LDA (VWN) run on RuCu4Ni4 intermetallic (space group I4/mmm) finished: density of states within about 0.4 eV of the Fermi energy = 1.216 states/eV per atom, spin polarization around the Fermi energy = -28.81 %, largest on-site spin moment = 1.056 μB
r2SCAN meta-GGA run on W2MoPd intermetallic (space group P4/nmm) (remark: doubtful: the average over energy may be far from the value at the Fermi level itself, and can even change the other way) finished: density of states within about 0.4 eV of the Fermi energy = 0.714 states/eV per atom